Calculated properties

1. amorphous oxide of Ga and Zn in the atomic ratio 5:1, Ga atom (bonded to 4 O; 3.12 Å from the defect) at an O vacancy holding one H (charge +1; as H on metal; the missing O was bonded to 3 Ga; nearest metals Ga at 1.8 Å, Ga at 2.3 Å, Ga at 3.1 Å, Zn at 3.1 Å and Ga at 3.5 Å): LAK on r2SCAN geometries (remark: such values missed their lab check; a learned potential made the glass) nuclear quadrupole coupling constant C_Q of ⁷¹Ga 35.5 MHz